First-principles data

Q: What does GGA-PBEsol give for a substitutional Co impurity at the Fe site in B4 Cr1 Fe1 [P-6m2, hexagonal] (sublattice concentration 1/4)?
A: The ΔE_sub is 0.37 eV.

Q: What does GGA-PBEsol give for a substitutional Hg impurity at the B site in zinc-blende boron monophosphide (sublattice concentration 1/27)?
A: The ΔE_sub is 5.37 eV.

Task: estimate the LDA result for a substitutional Ga impurity at the Zn site (site 1 of 2) in Mg1 O3 Zn2 [P3m1, trigonal] (sublattice concentration 1/8) (remark: doubtful: it includes the strain energy of another functional's geometry).
Answer: ΔE_sub -0.04 eV

Q: What does optB88-vdW give for a substitutional Sb impurity at the Zr site (site 2 of 2) in O8 Si1 Zr3 [Cmmm, orthorhombic] (sublattice concentration 1/6)?
A: The ΔE_sub is 7.55 eV.

Q: What does GGA-PBE give for a substitutional As impurity at the Si site (site 3 of 4) in Pt3 Si4 Zr1 [Pm, monoclinic] (sublattice concentration 1/16)?
A: The ΔE_sub is 0.24 eV.

Q: What does optB88-vdW give for As substituting for Ge in Ti2Pt2GeSi [P-4m2] (1 in 4) (remark: doubtful: it includes the strain energy of another functional's geometry)?
A: The ΔE_sub is 0.81 eV.

Task: estimate the PET-MAD-S 1.6 (machine-learned potential) result for a substitutional Te impurity at the As site (next to 4 Ga) in As3 Ga2 In1 [Cm, monoclinic] (biaxial ε∥ = +0.8% in (10-10) ({211} in cubic indices), 1/12 substitution).
Answer: ΔE_sub 0.15 eV

Task: estimate the MACE-MPA-0 (machine-learned potential) result for a substitutional Bi impurity at the Mo site in Mo1 S1 Te3 W1 [P3m1, trigonal] (sublattice concentration 1/4) (remark: doubtful: it includes the strain energy of another functional's geometry).
Answer: ΔE_sub 3.14 eV

Q: What does GGA-PBEsol give for a substitutional Cl impurity at the O site (next to 1 Al and 2 Ga) in Al1 Ga1 O3 [Cm, monoclinic] (sublattice concentration 1/18) (remark: doubtful: it includes the strain energy of another functional's geometry)?
A: The ΔE_sub is 5.27 eV.

Task: estimate the SevenNet-0+D3(BJ) (machine-learned potential) result for a substitutional N impurity at the O site (site 2 of 4) in Cu2 H1 O5 P1 [Pnnm, orthorhombic] (sublattice concentration 1/20).
Answer: ΔE_sub 3.72 eV

Task: estimate the PET-OMat-S (machine-learned potential) result for a substitutional Ni impurity at the Cu site in Al6 Cu2 Ru1 [P-3m1, trigonal] (sublattice concentration 1/8).
Answer: ΔE_sub -0.76 eV

Q: What does PET-OMAD-S (machine-learned potential) give for a substitutional Ge impurity at the P site in Al4 As2 P1 Sb1 [P-42m, tetragonal] (sublattice concentration 1/4)?
A: The ΔE_sub is 1.61 eV.